First-principles data

Compound; Space group; Functional; Remark; Result
monoclinic Rb₂PuI₄Br₂; C2/m; r2SCAN+U; -; Pu spin moment magnitude (with SOC) 3.97 μ_B
tetragonal barium strontium lead fluoride (BaSr₂PbF₈); I4/mmm; r²SCAN; -; effective mass of electrons 1.50 m₀
orthorhombic intermetallic Sr₃In₂Sn₃; Cmcm; r²SCAN; -; ρλ product along the least favorable axis 71.1 ×10⁻¹⁶ Ω m²
CuMn2O4; Imma; HSE06; -; "size of the largest magnetic moment inside any manganese atomic sphere 3.43 μ_B; size of the largest magnetic moment inside any copper atomic sphere 0.17 μ_B"
ZrSe2; I4/m; r2SCAN + spin-orbit coupling; -; "hole-band spin splitting 0.00 meV; coefficient α of the SOC-induced valence-band spin splitting 0.00 eV Å; magnitude of the conduction-band spin splitting 0.00 meV; conduction-band spin-splitting coefficient α 0.00 eV Å"
tetragonal Ag₂AuSiS₄; I4̄2m; r²SCAN; -; "bare conduction-electron plasma energy Ep 2.05 eV; minimum unscreened plasma energy over polarizations 1.24 eV; lowest plasmon energy 16.18 eV; solar absorptivity of the opaque material 76 %; visible light transmittance of a 10 nm film 83 %; bandwidth of hyperbolic dispersion 0.00 eV"
tetragonal intermetallic Sr₂Ni₃RhSn₄; P4̄m2; r²SCAN; -; "450 nm reflectance 43 %; 550 nm reflectance 52 %; 633 nm reflectance 58 %; 650 nm reflectance 59 %"
orthorhombic tungsten chromium boride (W₃CrB₂); Fmm2; r²SCAN; -; "number of electrons in occupied 5d states per W atom 4.9; tungsten 5d band centre (filled states only, Fermi level at zero) -3.47 eV; number of electrons in occupied 3d states per Cr atom 5.1; chromium 3d band centre (filled states only, Fermi level at zero) -2.30 eV; number of electrons in occupied 2p states per B atom 2.6; boron 2p band centre (filled states only, Fermi level at zero) -4.62 eV"
rhombohedral CoTeS₂; R3̄m; r²SCAN; elastically unstable; crystal density 5.43 g/cc
monoclinic manganese molybdenum fluoride (MnMoF₅); C2/c; r2SCAN+U; -; "E_above_hull 38 meV per atom; crystal density 4.01 g/cc"
triclinic C₂₆H₂₂N₂O₁₀S₂; P1̄; r2SCAN+rVV10; -; energy spacing of the two uppermost valence bands 0.15 eV
Tl2RuBr6; C2/m; r2SCAN+rVV10; -; net magnetic moment μ 0.00 μB/atom